Simulation summary

Formula; Space group; Theory; Result
Fe1 Mo1 Rh14; P4/mmm; r²SCAN; "mean Bader basin volume V_Bader of Mo 12.3 Å^3; mean Bader basin volume V_Bader of Fe 9.9 Å^3; mean Bader basin volume V_Bader of Rh 14.1 Å^3"
Sr2MnO4; P21/c; HSE; calculated minimum direct energy gap 2.47 eV